Computed values

* monoclinic HfO2 (P21/c), Pb on Hf's site, charge +1, spin 1/2, about C1 symmetry, nucleus: O with 3 Hf at 2.04 to 2.16 Å, 2.66 Å from the atom with the most spin: PBEsol on HSE06 geometries (remark: the sign means little, as η is near 1) quadrupole coupling eQVzz/h of ¹⁷O 1.08 MHz
* α-Al2O3 (R-3c), Cu–C defect pair (Cu_{i}–C_{O}), charge 0, spin 1/2, about C1 symmetry, nucleus: O with 4 Al at 1.88 to 2.12 Å and 1 Cu at 2.06 Å, 2.06 Å from the atom with the most spin: r²SCAN on HSE06 geometries quadrupole coupling eQVzz/h of ¹⁷O 1.39 MHz, net spin on the atom (in its Voronoi cell) 0.045 electrons